Computed values

[HSE06 on r²SCAN+rVV10 geometries] polar orthorhombic (Pca21) Hf0.5Zr0.5O2 with Sr on 6.25% of the cation sites and compensating vacancies on 3.12% of the O sites, +2% biaxial strain relative to the polar phase's (111) plane, lowest-energy orientation for this phase, one Hf15Zr15Sr2O62 SQS cell (remark: not checked against measurements; the best-oriented polar phase is strongly distorted): highest filled level relative to the polar Pca21 film's (aligned at the anions) = 0.04 eV, lowest empty level relative to the polar Pca21 film's (aligned at the anions) = 0.26 eV
[HSE06 on r²SCAN+rVV10 geometries] tetragonal (P42/nmc) HfO2 with Gd on 6.25% of the cation sites and compensating vacancies on 1.56% of the O sites, clamped to the polar phase's (111) plane at +1% biaxial strain, in its own lowest orientation, one quasi-random Hf30Gd2O63 cell (remark: not checked against measurements; the tetragonal cell is distorted, and is tetragonal only on average; 4f levels left out): highest filled level relative to the polar Pca21 film's (aligned at the anions) = 0.01 eV, lowest empty level relative to the polar Pca21 film's (aligned at the anions) = 1.06 eV
[HSE06 on r²SCAN+rVV10 geometries] antipolar orthorhombic Pbca ZrO2 with 3.12% uncompensated O vacancies on the O sites, lattice-matched to the (111) plane of the polar phase at 0% biaxial strain, in its own lowest-energy orientation, Zr32O62 supercell (remark: not checked against measurements): highest filled level relative to the polar Pca21 film's (aligned at the anions) = 0.14 eV, lowest empty level relative to the polar Pca21 film's (aligned at the anions) = -0.16 eV
[HSE06 on r²SCAN+rVV10 geometries] antipolar Pbca phase of Hf0.5Zr0.5O2 with Al substituted on 6.25% of the cation sites and 1.56% of the O sites vacant for charge compensation, +1% biaxial strain relative to the polar phase's (001) plane, lowest-energy orientation for this phase, one Hf15Zr15Al2O63 SQS cell (remark: not checked against measurements): highest filled level relative to the polar Pca21 film's (aligned at the anions) = 0.02 eV, lowest empty level relative to the polar Pca21 film's (aligned at the anions) = 0.21 eV
[HSE06 on r²SCAN+rVV10 geometries] antipolar Pbca phase of Hf0.5Zr0.5O2 with Er substituted on 6.25% of the cation sites and 1.56% of the O sites vacant for charge compensation, 0% biaxial strain relative to the polar phase's (001) plane, lowest-energy orientation for this phase, one Hf15Zr15Er2O63 SQS cell (remark: not checked against measurements; 4f levels left out): highest filled level relative to the polar Pca21 film's (aligned at the anions) = -0.09 eV, lowest empty level relative to the polar Pca21 film's (aligned at the anions) = 0.03 eV
[HSE06 on r²SCAN+rVV10 geometries] HfO2 with the monoclinic P21/c structure, N incorporated on 3.12% of anion sites, O-site vacancies (1.56%) providing charge compensation, lattice-matched to the (111) plane of the polar phase at 0% biaxial strain, in its own lowest-energy orientation, Hf32O61N2 supercell (remark: not checked against measurements; the monoclinic phase is strongly distorted): highest filled level relative to the polar Pca21 film's (aligned at the anions) = 0.09 eV, lowest empty level relative to the polar Pca21 film's (aligned at the anions) = 0.16 eV
[HSE06 on r²SCAN+rVV10 geometries] o-ZrO2 (Pca2₁, polar), film constrained in plane to the (011) net of the polar phase, biaxially strained by -2%, in its own energetically favored orientation (remark: not checked against measurements): highest filled level relative to the polar Pca21 film's (aligned at the anions) = 0.00 eV, lowest empty level relative to the polar Pca21 film's (aligned at the anions) = 0.00 eV
[HSE06 on r²SCAN+rVV10 geometries] HfO2 (Pbcn, SG 60) with neodymium at 6.25% of cation sites, charge neutrality being kept by oxygen vacancies at 1.56% of oxygen sites, +2% biaxial strain relative to the polar phase's (111) plane, lowest-energy orientation for this phase, one Hf30Nd2O63 SQS cell (remark: not checked against measurements; 4f levels left out): highest filled level relative to the polar Pca21 film's (aligned at the anions) = -0.18 eV, lowest empty level relative to the polar Pca21 film's (aligned at the anions) = -0.18 eV
[HSE06 on r²SCAN+rVV10 geometries] polar orthorhombic (Pca21) HfO2 with La on 6.25% of the cation sites and compensating vacancies on 1.56% of the O sites, +2% biaxial strain relative to the polar phase's (111) plane, lowest-energy orientation for this phase, one Hf30La2O63 SQS cell (remark: not checked against measurements): highest filled level relative to the polar Pca21 film's (aligned at the anions) = 0.00 eV, lowest empty level relative to the polar Pca21 film's (aligned at the anions) = 0.00 eV
[HSE06 on r²SCAN+rVV10 geometries] monoclinic (P21/c) HfO2 with Al on 12.5% of the cation sites and compensating vacancies on 3.12% of the O sites, clamped to the polar phase's (111) plane at 0% biaxial strain, in its own lowest orientation, one quasi-random Hf28Al4O62 cell (remark: not checked against measurements; a more distorted form of the stress-free polar phase is lower): highest filled level relative to the polar Pca21 film's (aligned at the anions) = -0.04 eV, lowest empty level relative to the polar Pca21 film's (aligned at the anions) = -0.14 eV
[HSE06 on r²SCAN+rVV10 geometries] orthorhombic (oIII, Pca2_1) ZrO2 with 1.56% of its oxygen sites left vacant without charge compensation, lattice-matched to the (111) plane of the polar phase at 0% biaxial strain, in its own lowest-energy orientation, Zr32O63 supercell (remark: not checked against measurements): highest filled level relative to the polar Pca21 film's (aligned at the anions) = 0.00 eV, lowest empty level relative to the polar Pca21 film's (aligned at the anions) = 0.00 eV
[HSE06 on r²SCAN+rVV10 geometries] polar orthorhombic (Pca21) ZrO2 with In on 6.25% of the cation sites and compensating vacancies on 1.56% of the O sites, +2% biaxial strain relative to the polar phase's (001) plane, lowest-energy orientation for this phase, one Zr30In2O63 SQS cell (remark: not checked against measurements): highest filled level relative to the polar Pca21 film's (aligned at the anions) = -0.02 eV, lowest empty level relative to the polar Pca21 film's (aligned at the anions) = 0.02 eV
[HSE06 on r²SCAN+rVV10 geometries] t-phase Hf0.5Zr0.5O2 (space group P42/nmc) with 12.5 cation% Ti, -2% biaxial strain relative to the polar phase's (111) plane, lowest-energy orientation for this phase, one Hf14Zr14Ti4O64 SQS cell (remark: not checked against measurements; the tetragonal cell is distorted, and is tetragonal only on average): highest filled level relative to the polar Pca21 film's (aligned at the anions) = -0.12 eV, lowest empty level relative to the polar Pca21 film's (aligned at the anions) = 0.04 eV
[HSE06 on r²SCAN+rVV10 geometries] polar orthorhombic (Pca21) Hf0.5Zr0.5O2 with Mg on 6.25% of the cation sites and compensating vacancies on 3.12% of the O sites, -2% biaxial strain relative to the polar phase's (001) plane, lowest-energy orientation for this phase, one Hf15Zr15Mg2O62 SQS cell (remark: not checked against measurements): highest filled level relative to the polar Pca21 film's (aligned at the anions) = -0.08 eV, lowest empty level relative to the polar Pca21 film's (aligned at the anions) = -0.16 eV
[HSE06 on r²SCAN+rVV10 geometries] antipolar Pbca phase of ZrO2 with La substituted on 6.25% of the cation sites and 1.56% of the O sites vacant for charge compensation, +3% biaxial strain relative to the polar phase's (001) plane, lowest-energy orientation for this phase, one Zr30La2O63 SQS cell (remark: not checked against measurements): highest filled level relative to the polar Pca21 film's (aligned at the anions) = 0.01 eV, lowest empty level relative to the polar Pca21 film's (aligned at the anions) = 0.27 eV
[HSE06 on r²SCAN+rVV10 geometries] tetragonal P42/nmc HfO2 with In substituting 6.25% of the cation sites and charge-compensating vacancies on 1.56% of the O sites, -2% biaxial strain relative to the polar phase's (001) plane, lowest-energy orientation for this phase, one Hf30In2O63 SQS cell (remark: not checked against measurements; the tetragonal cell is distorted, and is tetragonal only on average): highest filled level relative to the polar Pca21 film's (aligned at the anions) = -0.02 eV, lowest empty level relative to the polar Pca21 film's (aligned at the anions) = 0.16 eV